Calculated properties

| compound | space group | method | result |
|---|---|---|---|
| monoclinic Pu2LiK3Se6 | C2/m | r2SCAN+rVV10 | Pu-projected spin moment magnitude from a calculation with spin-orbit coupling 3.98 Bohr magnetons; total spin magnetization with SOC 7.75 μB per formula unit |
| monoclinic V2Tl3Cl9 | Cm | r2SCAN+U+rVV10 | V-projected spin moment magnitude from a calculation with spin-orbit coupling 1.69 Bohr magnetons; total spin magnetization with SOC 2.00 μB per formula unit |
| monoclinic neptunium(IV) selenite | P21/c | r2SCAN+U | Np-projected spin moment magnitude from a calculation with spin-orbit coupling 2.49 Bohr magnetons; total spin magnetization with SOC 2.86 μB per formula unit |
| monoclinic HfPd2F8 | C2/m | DFT-r2SCAN | Pd-projected spin moment magnitude from a calculation with spin-orbit coupling 1.38 Bohr magnetons |
| trigonal WVTi | P3m1 | DFT-r2SCAN | Ti-projected spin moment magnitude from a calculation with spin-orbit coupling 0.34 Bohr magnetons; V-projected spin moment magnitude from a calculation with spin-orbit coupling 1.05 Bohr magnetons; W-projected spin moment magnitude from a calculation with spin-orbit coupling 0.16 Bohr magnetons |
| monoclinic Np2UTl3Te6 | C2/m | r2SCAN+rVV10 | U-projected spin moment magnitude from a calculation with spin-orbit coupling 2.60 Bohr magnetons; Np-projected spin moment magnitude from a calculation with spin-orbit coupling 3.72 Bohr magnetons; total spin magnetization with SOC 10.64 μB per formula unit |
| LaNpSn6 | P4/mmm | DFT-r2SCAN | Np-projected spin moment magnitude from a calculation with spin-orbit coupling 3.62 Bohr magnetons |
| monoclinic UCe5N6 | C2/m | DFT-r2SCAN | Ce-projected spin moment magnitude from a calculation with spin-orbit coupling 0.59 Bohr magnetons; U-projected spin moment magnitude from a calculation with spin-orbit coupling 0.64 Bohr magnetons |
| WIr2Al8 | Immm | DFT-r2SCAN | W-projected spin moment magnitude from a calculation with spin-orbit coupling 0.34 Bohr magnetons |
| rhombohedral Co2PbCsCl8 | R-3 | r2SCAN+U+rVV10 | Co-projected spin moment magnitude from a calculation with spin-orbit coupling 2.60 Bohr magnetons; total spin magnetization with SOC 6.62 μB per formula unit |
| orthorhombic NiCoW | Imm2 | DFT-r2SCAN | Co-projected spin moment magnitude from a calculation with spin-orbit coupling 1.28 Bohr magnetons; Ni-projected spin moment magnitude from a calculation with spin-orbit coupling 0.21 Bohr magnetons |
| triclinic BiEuSrRaO6 | P-1 | DFT-r2SCAN | Eu-projected spin moment magnitude from a calculation with spin-orbit coupling 5.88 Bohr magnetons; total spin magnetization with SOC 5.97 μB per formula unit |
| triclinic CeH2I3 | P-1 | r2SCAN+rVV10 | Ce-projected spin moment magnitude from a calculation with spin-orbit coupling 1.02 Bohr magnetons; total spin magnetization with SOC 0.99 μB per formula unit |
| Ba6Ga2I3Br | C2/m | r2SCAN+rVV10 | Ga-projected spin moment magnitude from a calculation with spin-orbit coupling 0.30 Bohr magnetons; total spin magnetization with SOC 0.21 μB per formula unit |
| Y2RuPtC | P4/mmm | DFT-r2SCAN | Ru-projected spin moment magnitude from a calculation with spin-orbit coupling 0.16 Bohr magnetons |
| triclinic InPtF6 | P-1 | DFT-r2SCAN | Pt-projected spin moment magnitude from a calculation with spin-orbit coupling 0.53 Bohr magnetons |
| orthorhombic Cu2Pt3Co | Cmmm | DFT-r2SCAN | Co-projected spin moment magnitude from a calculation with spin-orbit coupling 2.23 Bohr magnetons |
| InRhIrO6 | P-31c | DFT-r2SCAN | Rh-projected spin moment magnitude from a calculation with spin-orbit coupling 0.41 Bohr magnetons; Ir-projected spin moment magnitude from a calculation with spin-orbit coupling 0.78 Bohr magnetons; O-projected spin moment magnitude from a calculation with spin-orbit coupling 0.18 Bohr magnetons; total spin magnetization with SOC 2.78 μB per formula unit |
| tetragonal TiHf4N5 | I4/m | DFT-r2SCAN | Ti-projected spin moment magnitude from a calculation with spin-orbit coupling 0.28 Bohr magnetons; total spin magnetization with SOC 0.30 μB per formula unit |
| monoclinic Pt2CoSc8 | C2/m | DFT-r2SCAN | Co-projected spin moment magnitude from a calculation with spin-orbit coupling 1.15 Bohr magnetons |
| monoclinic Pt2PdF9 | C2 | DFT-r2SCAN | Pd-projected spin moment magnitude from a calculation with spin-orbit coupling 0.84 Bohr magnetons |
| Tl3Rh3NpS8 | R-3m | DFT-r2SCAN | Np-projected spin moment magnitude from a calculation with spin-orbit coupling 2.69 Bohr magnetons; total spin magnetization with SOC 2.83 μB per formula unit |
| rhombohedral Ag3CeI8 | R-3m | r2SCAN+rVV10 | I-projected spin moment magnitude from a calculation with spin-orbit coupling 0.04 Bohr magnetons; total spin magnetization with SOC 0.55 μB per formula unit |
| FrIrF6 | C2/m | DFT-r2SCAN | Ir-projected spin moment magnitude from a calculation with spin-orbit coupling 0.80 Bohr magnetons |